(0001) face of 4H-SiC with a single hydrogen atom on every outermost silicon, reaction Si-H* + Hf(OtBu)4 → Si-OtBu* + HfH(OtBu)3 (Hf(OtBu)4 = tetrakis(tert-butoxo)hafnium), 1.56 nm² supercell, gas pressure 10 Pa | transition-state theory on r2SCAN+rVV10 (remark: this method missed its lab check on sticking probabilities; a lower path may exist; on the hexagonally stacked one of this polytype's two terraces; with estimated vibrations) | log10 A (s⁻¹), reaction from the adsorbed state, 250 °C: 8.7 | lg(k/s⁻¹) for the reaction starting from the adsorbed state, 250 °C: -19.7
Si(100)-(2×1), with one NH2 and one H on each dimer, and every NH2 on the same side of the row, reaction N-H* + MoO2Cl2 → N-MoO2Cl* + HCl at a full inhibitor layer of butanethiol (bound by BuSH + NH2* → C4H9S* + NH3; 3.4 per nm²), less one molecule per cell,, 1.18 nm² cell, gas at 10 Pa | transition-state theory on r2SCAN+rVV10 (remark: not checked against measurements; an unconfirmed saddle; with estimated vibrations) | log10(net TOF / s⁻¹) at 250 °C, without competing reactions: -2.4 | log10(net TOF / s⁻¹) at 400 °C, without competing reactions: -2.1 | log10(net TOF / s⁻¹) at 550 °C, without competing reactions: -1.8
Cl-terminated monoclinic HfO2(-111) (2.3 terminal and 6.9 bridging Cl nm⁻²), reaction Ru(dmbd)(CO)3 → Ru(dmbd)(CO)2* + CO (Ru(dmbd)(CO)3 = tricarbonyl(2,3-dimethylbutadiene)ruthenium), 1.31 nm² supercell, gas pressure 10 Pa | transition-state theory on HSE06-D3(BJ)//r2SCAN+rVV10 (remark: r2SCAN+rVV10 missed its lab check on sticking probabilities; includes the strain of a crowded layer) | log10(net TOF / s⁻¹) at 150 °C, without competing reactions: -12.8 | log10(net TOF / s⁻¹) at 250 °C, without competing reactions: -10.4 | log10(net TOF / s⁻¹) at 350 °C, without competing reactions: -8.7 | log10(net TOF / s⁻¹) at 450 °C, without competing reactions: -7.5
Si0.5Ge0.5(100) with Si-OH and Ge-H on every dimer, zigzagging between the two sides of the row, reaction HfCl4 → HfCl3* + Cl* (opening one of the surface's Si-Si bonds), 1.22 nm² supercell, gas pressure 10 Pa | transition-state theory on optB88-vdW//r2SCAN+rVV10 (remark: r2SCAN+rVV10 missed its lab check on sticking probabilities; a lower path may exist; one random arrangement of the alloy; with estimated vibrations) | lg(k/s⁻¹) for the reaction starting from the adsorbed state, 250 °C: -11.5
bare W(110) surface, MoCl5 adsorbed on a full inhibitor layer of benzenethiol (bound by PhSH → C6H5S* + ½ H2; 2.0 per nm²), less one molecule per cell,, 1.48 nm² surface unit cell | optB88-vdW//r2SCAN+rVV10 (remark: not checked against measurements) | adsorption energy for molecular (undissociated) adsorption, negative if favorable: -6.33 eV
a-Si3N4 slab terminated by NH2 (4.3 nm⁻²) and NH (4.3 nm⁻²), reaction [C2H4S2]H* + Hf(NMe2)4 → [C2H4S2]Hf(NMe2)3* + HNMe2 (Hf(NMe2)4 = tetrakis(dimethylamido)hafnium) at a full inhibitor layer of 1,2-ethanedithiol (bound by ethanedithiol + NH2* → C2H5S2* + NH3; 3.4 per nm²), 1.16 nm² supercell, gas pressure 10 Pa | transition-state theory on HSE06-D3(BJ)//r2SCAN+rVV10 (remark: not checked against measurements; its edge-sharing tetrahedra may be unusually reactive; one patch of a glass that a learned potential made; the reference layer relaxed to a lower form; the slab has a lower form; the top may be a constrained point on the way into the layer; with estimated vibrations) | log10(net TOF / s⁻¹) at 150 °C, without competing reactions: 3.8 | log10(net TOF / s⁻¹) at 250 °C, without competing reactions: 2.7 | log10(net TOF / s⁻¹) at 350 °C, without competing reactions: 1.8
(2×1) oxygen-covered Mo(110) surface (½ ML in threefold sites), reaction Ru(tmm)(CO)3 → RuC6H6O2* + CO* (Ru(tmm)(CO)3 = tricarbonyl(trimethylenemethane)ruthenium) at a full inhibitor layer of (dimethylamino)trimethylsilane (bound by SiMe3(NMe2) → SiC3H9* + C2H6N*; 1.1 per nm²), less one molecule per cell,, 1.82 nm² surface unit cell | optB88-vdW//r2SCAN+rVV10 (remark: not checked against measurements; from a constrained structure, not a true saddle) | E_TS relative to the separated reactants: -0.64 eV | ΔE_TS, inhibited minus uninhibited surface, each at its best site: -0.23 eV
bare Ru(0001) surface, HfCl4 adsorbed on a full inhibitor layer of acetone (bound by acetone → C3H5O* + ½ H2; 4.4 per nm²), 1.57 nm² supercell, gas pressure 10 Pa | transition-state theory on rev-vdW-DF2//r2SCAN+rVV10 (remark: not checked against measurements; it binds more strongly between the inhibitors; rates may be too high at low temperature; the inhibitors move aside, over an unknown barrier; with estimated vibrations) | log10 of the equilibrium fractional coverage of the molecular (non-dissociated) precursor state at 250 °C, ignoring its reactions: -8.8
bare Cu(111) surface, reaction C4H7O2* + H2 → nPrCOOH + H* at a full inhibitor layer of butanoic acid (bound by nPrCOOH → C4H7O2* + ½ H2; 6.1 per nm²), 1.48 nm² surface unit cell | rev-vdW-DF2//r2SCAN+rVV10 (remark: r2SCAN+rVV10 missed its lab check on layers' densities and losses) | activation barrier relative to the adsorbed state: 0.61 eV | E_TS relative to the separated reactants: 0.62 eV | ΔE_r for forming the adsorbed products from the non-interacting reactants: -0.10 eV | reaction energy from the separated reactants to the separated products: 0.18 eV | by-product desorption energy: 0.28 eV
a-SiO2 (4.1 OH/nm²), Co(CO)3(NO) adsorbed, 1.45 nm² supercell, gas pressure 10 Pa | transition-state theory on ωB97M-V//r2SCAN+rVV10 (remark: not checked against measurements; its electronic state is in doubt; one patch of a glass that a learned potential made; the slab has a lower form) | log10 of the equilibrium fractional coverage of the molecular (non-dissociated) precursor state at 250 °C, ignoring its reactions: -7.8
Co native oxide surface model: wurtzite CoO(0001), 5.7 OH/nm², all bridging, reaction O-H* + MoO2Cl2 → O-MoO2Cl* + HCl at a full inhibitor layer of butanethiol (bound by BuSH + OH* → C4H9S* + H2O; 5.7 per nm²), less one molecule per cell,, 1.40 nm² supercell, gas pressure 10 Pa | transition-state theory on rev-vdW-DF2//r2SCAN+rVV10 (remark: not checked against measurements; from a constrained structure, not a true saddle; its electronic state is in doubt; the top may be a constrained point on the way into the layer; this method nearly closes the oxide's gap; with estimated vibrations) | log10(net TOF / s⁻¹) at 250 °C, without competing reactions: 0.6 | log10(net TOF / s⁻¹) at 400 °C, without competing reactions: 0.4 | log10(net TOF / s⁻¹) at 550 °C, without competing reactions: 0.3
clean (100) surface of TiN, reaction [C6H6N]* + Cu(dmap)2 → dmap* + [C6H6N]Cu(dmap) (Cu(dmap)2 = bis(1-dimethylamino-2-propoxo)copper) at a full inhibitor layer of aniline (bound by aniline → C6H6N* + ½ H2; 4.5 per nm²), 1.78 nm² supercell, gas pressure 10 Pa | transition-state theory on rev-vdW-DF2//r2SCAN+rVV10 (remark: not checked against measurements; from a constrained structure, not a true saddle; its electronic state is in doubt; the final products' energy is unknown; with estimated vibrations) | log10(net TOF / s⁻¹) at 150 °C, without competing reactions: -62.6 | log10(net TOF / s⁻¹) at 250 °C, without competing reactions: -51.2 | log10(net TOF / s⁻¹) at 350 °C, without competing reactions: -43.5
OH-terminated a-WO3 (4.1 OH/nm²) as a model for tungsten native oxide, reaction Ru(tmm)(CO)3 → Ru(tmm)(CO)2* + CO (Ru(tmm)(CO)3 = tricarbonyl(trimethylenemethane)ruthenium) at a full inhibitor layer of 3-hexyne (bound by hexyne + H* → C6H11*; 2.7 per nm²), less one molecule per cell,, 1.46 nm² supercell, gas pressure 10 Pa | transition-state theory on optB88-vdW//r2SCAN+rVV10 (remark: not checked against measurements; from a constrained structure, not a true saddle; one patch of a glass that a learned potential made; with estimated vibrations) | log10(net TOF / s⁻¹) at 150 °C, without competing reactions: -13.6 | log10(net TOF / s⁻¹) at 250 °C, without competing reactions: -11.1 | log10(net TOF / s⁻¹) at 350 °C, without competing reactions: -9.4
bare CoSi2(111), ending in a Si-Co-Si trilayer, reaction [C4H9S]* + HfCl4 → Cl* + [C4H9S]HfCl3 at a full inhibitor layer of butanethiol (bound by BuSH → C4H9S* + H*; 3.6 per nm²), less one molecule per cell,, 1.10 nm² cell, gas at 10 Pa | transition-state theory on optB88-vdW//r2SCAN+rVV10 (remark: not checked against measurements; with estimated vibrations) | Arrhenius activation energy referenced to the adsorbed state at 250 °C: 0.54 eV | lg(k/s⁻¹) for the reaction starting from the adsorbed state, 250 °C: 7.4 | lg(k_rev/s⁻¹), T = 250 °C: 12.0 | Arrhenius activation energy for product desorption into the gas phase at 250 °C: 1.40 eV | log10[k_des(product) (s⁻¹)] at 250 °C: 5.6 | decadic logarithm of the reaction probability per incident molecule at 250 °C: -8.6
hydroxylated h-La2O3(0001) with 10.0 OH nm⁻², reaction [C6H6N]* + MoCl5 → Cl* + [C6H6N]MoCl4 at a full inhibitor layer of aniline (bound by aniline + OH* → C6H6N* + H2O; 3.3 per nm²), less one molecule per cell,, 1.20 nm² surface unit cell | rev-vdW-DF2//r2SCAN+rVV10 (remark: not checked against measurements; the slab has a lower form; the surface has many forms, and lower ones may exist) | E_TS relative to the separated reactants: -0.91 eV | reaction energy from the separated reactants to the separated products: -1.35 eV
clean (100) surface of TiC, reaction Ru(tmm)(CO)3 → C7H5O3Ru* + H* (by C-H scission; Ru(tmm)(CO)3 = tricarbonyl(trimethylenemethane)ruthenium), 1.21 nm² supercell, gas pressure 10 Pa | transition-state theory on rev-vdW-DF2//r2SCAN+rVV10 (remark: this method missed its lab check on sticking probabilities; a lower, reacted state exists; with estimated vibrations) | lg(k/s⁻¹) for the reaction starting from the adsorbed state, 250 °C: -2.0